Calculated properties

formula; symmetry; case; functional; remark; result
Rb₂PoCl₆; I4/m; substitutional vanadium impurity at the polonium site, sublattice concentration 1/4; DFT (r2SCAN); -; energy of substitution -2.46 eV
ordered In₀.₅Al₀.₅As; P3m1; (11-20) surface, 12.4 Å slab; DFT (r2SCAN); -; conduction band minimum below the vacuum level 3.85 eV
InGaAl₂P₄; I-42m; substitutional germanium impurity at the aluminum site, sublattice concentration 1/16; DFT (r2SCAN); -; "lattice parameter a 5.595 Å; lattice parameter c 11.09 Å; mean dopant-site bond length (CN = 4) 2.439 Å; change in average atomic volume 0.304 %"
Rh4CuZnGa2; P4/mmm; Pt substituting for Cu, 1 in 4; optB86b-vdW; doubtful: it includes the strain energy of another functional's geometry; energy of substitution 0.56 eV
Ta₂VRu₅; Pbam; substitutional hafnium impurity at the vanadium site, sublattice concentration 1/4; hybrid DFT (HSE06); -; energy of substitution 0.04 eV
Cr₄Ni; Fmmm; -; vdW-DF2; -; electronic density of states near the Fermi level (within about 0.2 eV) 0.920 states/eV per atom
Ta₂WGe₃Si₃; C2; neutral tantalum vacancy, pure-element reservoirs, 27-atom supercell; BEEF-vdW; doubtful: it includes the strain energy of another functional's geometry; E_f 2.22 eV
PdTl₂F₅; P4/mmm; neutral fluorine vacancy (1-fold site), pure-element reservoirs, 32-atom supercell; SCAN+rVV10; doubtful: it includes the strain energy of another functional's geometry; E_f 3.08 eV